Cd2MnI5Cl in Cm was studied in r²SCAN+rVV10, where its heat of formation equals -1.09 eV/atom.
Within r²SCAN+D3(BJ), Rh<sub>2</sub>Ti<sub>2</sub>AsP in P-4m2 is found to have a heat of formation of -1.07 eV/atom.
Within r²SCAN+SOC, RuTa<sub>2</sub>Zr in P4mm is found to have a heat of formation of -0.28 eV/atom.
Ga2SSe2 in I41md was studied in vdW-DF3-opt2 (remark: doubtful: it includes the strain energy of another functional's geometry), where its heat of formation equals -0.59 eV/atom.